Calculated properties

## NiAl(110) + 8.7 F/nm² (adsorbed on the bare surface), reaction F(g) → F(surface), cell area 0.92 nm²
r²SCAN+rVV10 results
remark: this method missed its lab check; a rebuilt layer, which a real surface needn't reach
mean reaction energy between zero coverage and this coverage: -5.22 eV

## gaseous SiHClBr⁺, singlet, cation of: bromochlorosilyl radical
ωB97X-D3(BJ) results
E_ZPE: 0.315 eV

## LuNi2B2C (I4/mmm), r2SCAN structure
r²SCAN + SOC + Boltzmann transport with a constant mean free path results
remark: not checked against measurements
orbital magnetoresistance with the field perpendicular to the current (three-axis average, field × mean free path = 100 T nm): 1.0 %
orbital magnetoresistance with the field perpendicular to the current (three-axis average, field × mean free path = 1000 T nm): 27 %
ordinary (orbital) longitudinal magnetoresistance averaged over three axes at a field–mean-free-path product of 100 T nm: 0.52 %
ordinary (orbital) longitudinal magnetoresistance averaged over three axes at a field–mean-free-path product of 1000 T nm: 16 %

## amorphous mixed oxide of indium, gallium and zinc in the atomic proportions 1:4:1, Ga atom (neighbours O at 1.86, 1.91, 1.92, 1.94 and 1.98 Å; nearest metal Zn at 2.74 Å; 4.76 Å from the defect) at an O vacancy holding one H (charge 0; as H on metal; the missing O was bonded to 1 In and 3 Ga; nearest metals Ga at 1.8 Å, Ga at 2.0 Å, Ga at 2.4 Å, In at 2.5 Å and Ga at 3.3 Å)
DFT-r2SCAN results
remark: a learned potential made the glass; this form is never the stable one in HSE06
l = 0 component of the spin population in the atom's PAW augmentation sphere: 0.003 electrons
p contribution to the atom's net spin in its projector augmented-wave (PAW) sphere: 0.003 electrons
on-site d spin population (PAW sphere): 0.001 electrons

## Σ37 (43-70)[0001] symmetric tilt grain boundary in hcp Ru
RPBE results
remark: the same calculation in r2SCAN missed its lab check; may depend on the cell's size
grain-boundary energy, γ_GB: 1.271 J/m2

## bare TiN(100), tricarbonyl(trimethylenemethane)ruthenium adsorbed on a full inhibitor layer of hexanethiol (bound by HexSH → C6H13S* + ½ H2; 5.6 per nm²), less one molecule per cell,, 1.78 nm² cell
transition-state theory on r²SCAN+rVV10 results
remark: not checked against measurements; its electronic state is in doubt; with estimated vibrations
150 °C rate constant for desorption as the intact molecule, as log10(k/s⁻¹): 12.2

## amorphous phase of Al2O3, reaction Al-O + H2O → Al-OH + H-O of one molecule with one Al-O bond, after reaction at a single typical 1.79 Å bond, target Al originally 4-fold coordinated by O, leaving O 3-fold by Al at 125° and 134° to the bond
r²SCAN+rVV10 results
remark: a learned potential made the glass; other bonds change too; the attacked bond doesn't fully break
r(Al_attacked–O_leaving): 1.94 Å
Al···O separation of the attacked centre and the guest molecule's O: 1.91 Å
O(molecule)–H(transferred) distance: 3.53 Å
r(leaving O···transferred H): 1.01 Å

## B3-type Zn0.67Mg0.33O with Sr at 8.33% cation-site occupancy, no applied stress, one SQS realization with cell contents Zn28Mg16Sr4O48
r²SCAN+rVV10 results
average Bader charge per Zn atom: 1.26 e
average Bader charge per Mg atom: 1.73 e
average Bader charge per Sr atom: 1.53 e
average Bader charge per O atom: -1.44 e

## Al(CH3)Br(ads) → AlBr(ads) + CH3(ads) on Al3Ta(110) with Al termination
harmonic transition-state theory on rev-vdW-DF2 results
remark: this method missed its lab check on barriers; the saddle has no imaginary mode on a rigid slab
log10 of the forward rate constant in s⁻¹ at 200 °C: 4.8
log10 of the forward rate constant in s⁻¹ at 300 °C: 6.2
log10 of the forward rate constant in s⁻¹ at 400 °C: 7.1

## 180° domain wall on (100) in polar orthorhombic (Pca21) Hf0.5Zr0.5O2, with the tetragonal pattern reversed and the polar layers in register, cations ordered in planes that alternate along c, at -2% biaxial strain across the polar axis
DFT-r2SCAN results
remark: not checked against measurements
domain wall energy density: 179.3 mJ/m²
barrier per unit wall area for the whole wall to advance one step, oxygen through the cation plane: 45.2 mJ/m²
ΔP_wall, oxygen crossing the cation plane: 133.3 μC cm⁻²

## In at the Σ11 (332) symmetric tilt grain boundary about [1-10] in bcc Mo, site of lowest segregation energy, one solute atom per 0.93 nm²
DFT-r2SCAN results
closest In-Mo separation at the solute atom: 2.78 Å
Bader charge of the In solute: 0.00 e
Voronoi volume of the In solute: 18.7 Å3

## BH3 adsorbed on Ir(111), with a quarter layer of O in fcc hollows (2×2), coverage 0.98 per nm², intact
r²SCAN+rVV10 results
remark: at best metastable, as a reacted form is lower in r2SCAN+rVV10
Bader charge on the adsorbate (net, positive for electron loss): 0.20 e
Δφ upon adsorption: -0.33 eV

## IGZO (P2/m), complex formed by tin replacing indium and a vacancy on the gallium sublattice, Ga and Zn ordered in rows, charge -1, spin 1/2, on the In site with 6 O at a mean 2.19 Å, about C1 symmetry, nucleus: Ga with 5 O at 1.81 to 2.14 Å, 2.14 Å from the atom with the most spin
DFT-HSE06 results
⁶⁹Ga quadrupole coupling constant: -20.0 MHz
asymmetry parameter η: 0.26
Voronoi spin population of the atom: -0.006 electrons
local s-channel spin population (PAW-sphere projection): -0.003 electrons
l = 1 component of the spin population in the atom's PAW sphere: -0.005 electrons
integrated d spin density inside the atomic PAW sphere: 0.001 electrons

## vacuum-separated ZrO2 (101) slab containing 5 cation planes and constructed from the tetragonal structure (space group P42/nmc), both surfaces with 1 × (2 Cl in place of one O) per 45 Å² cell each, indexed to a 3.6 Å × 3.6 Å × 5.2 Å cell
r²SCAN+rVV10 results
remark: not checked against measurements; the k-mesh can miss a band edge
electron affinity (EA) based on the bulk conduction band edge, averaged over the top and bottom surfaces: 4.10 eV

## a shorted capacitor of polar (Pca21) Hf0.5Zr0.5O2 (001) between Si-ended MoSi2(001) electrodes, 8 cation planes thick, ordered alloy, tetragonal MoSi2 strained to fit the film, abrupt single-domain model, polarization counted from cubic fluorite
r²SCAN+rVV10 results
remark: not checked against measurements
zero-field P_z of the mid-film structure (cubic fluorite reference): 63.2 μC cm⁻²
displacement field D in the middle of the film: 65.0 μC cm⁻²
relative change in out-of-plane lattice spacing from bulk to film center at the same in-plane lattice: -0.4 %
mean out-of-plane polar cation–anion displacement δ_z in the bulk crystal: 0.29 Å

## reactant complex of the gas-phase ligand exchange Ni(CH2CHCH2)Cp + Al(CH3)2Cl → NiCpCl + Al(CH2CHCH2)(CH3)2, total electron spin 0
ωB97X-D3(BJ) results
remark: spin-contaminated
entropy relative to the separated reactants at 298 K and 1 bar: -188.8 J/(mol K)
d(Ni–Al) of the additional bond between the reactants: 2.92 Å
Mayer bond index of the additional Ni–Al bond joining the two reactants: 0.12
d(C–Al) of the additional bond between the reactants: 2.75 Å
Mayer bond index of the additional C–Al bond joining the two reactants: 0.15
sum of Hirshfeld atomic charges Σq over the fragment from reactant 1: 0.23 e